DFT results

- ordered Sc₀.₅Al₀.₅N [R3̄m], under 10 GPa: GAM (remark: without LO-TO splitting) ω_max(Γ) 683 cm⁻¹
- SnAg4In3 [P-6m2]: DFT (PBEsol) (remark: without LO-TO splitting) ω_max(Γ) 158 cm⁻¹
- Pb₃MgSe₂Te₂ [R3m], under biaxial strain of +2% in the (101̄0) plane, other dimensions fixed: SevenNet-0 (machine-learned potential) (remark: without LO-TO splitting) ω_max(Γ) 195 cm⁻¹
- Ti₆AgSn₂ [P6̄2m]: MACE-MPA-0 (machine-learned potential) (remark: without LO-TO splitting) ω_max(Γ) 207 cm⁻¹
- gamma′-Ni₃Al, ε_[001] = -1%, uniaxial: PET-OMat-S (machine-learned potential) (remark: without LO-TO splitting) ω_max(Γ) 335 cm⁻¹
- Al5PAs4 [Imm2]: r2SCAN meta-GGA (remark: without LO-TO splitting) ω_max(Γ) 427 cm⁻¹
- Ti2N2S [I4/mmm], on the lattice of Hf2N2S: WC (remark: without LO-TO splitting) ω_max(Γ) 508 cm⁻¹
- ordered Ge₀.₂₅Sn₀.₇₅ [I4̄2d]: DFT (PBEsol) (remark: without LO-TO splitting) ω_max(Γ) 220 cm⁻¹
- InGa3P3Sb [P3m1], +1.6% biaxial strain in the (11-20) plane, other dimensions held: r2SCAN meta-GGA (remark: without LO-TO splitting) ω_max(Γ) 348 cm⁻¹
- KLi₂As [R3̄m]: PET-OMAD-S+D3(BJ) (machine-learned potential) (remark: without LO-TO splitting) ω_max(Γ) 440 cm⁻¹
- SrPbO₃ [R3̄]: SevenNet-0 (machine-learned potential) (remark: without LO-TO splitting) ω_max(Γ) 508 cm⁻¹
- BiOF [P3m1]: r2SCAN+D3(BJ) (remark: without LO-TO splitting) ω_max(Γ) 370 cm⁻¹
- ordered Sc₃Al₀.₅Ga₀.₅Si₂ [C2/m], -1.6% equibiaxial strain in (001): DFT (PBEsol) (remark: without LO-TO splitting) ω_max(Γ) 413 cm⁻¹
- AlRu₂B₂ [P4/mbm]: HSE03 (remark: without LO-TO splitting) ω_max(Γ) 630 cm⁻¹
- ordered IrPTe₀.₇₅S₀.₂₅ [R3], -1.5% equibiaxial strain in (0001): HSE06 hybrid DFT (remark: without LO-TO splitting) ω_max(Γ) 428 cm⁻¹
- Sr₂LuFeO₆ [Fm3̄m]: HSEsol (remark: not the ground state; without LO-TO splitting) ω_max(Γ) 815 cm⁻¹
- RbO₂Cl [Cmcm], -1% equibiaxial strain in (001): r2SCAN meta-GGA (remark: without LO-TO splitting) ω_max(Γ) 829 cm⁻¹
- In₃Ir₂Ag [P4/mmm]: r2SCAN meta-GGA (remark: without LO-TO splitting) ω_max(Γ) 184 cm⁻¹
- NiGaO₃ [P6₃/mmc]: r2SCAN meta-GGA (remark: without LO-TO splitting) ω_max(Γ) 732 cm⁻¹
- PdAuNiSn₂ [P3m1]: MACE-MPA-0 (machine-learned potential) (remark: without LO-TO splitting) ω_max(Γ) 192 cm⁻¹
- Nb₄B₂SnTe [P6̄m2]: HSE06 hybrid DFT (remark: without LO-TO splitting) ω_max(Γ) 644 cm⁻¹
- ordered Ta₀.₅Nb₂.₅Co [I4/mmm]: DFT (PBEsol) (remark: without LO-TO splitting) ω_max(Γ) 234 cm⁻¹
- IrRuGe [P6̄2m]: DFT (PBEsol) (remark: without LO-TO splitting) ω_max(Γ) 304 cm⁻¹
- CsSrTlCl₆ [P312]: r2SCAN meta-GGA (remark: without LO-TO splitting) ω_max(Γ) 240 cm⁻¹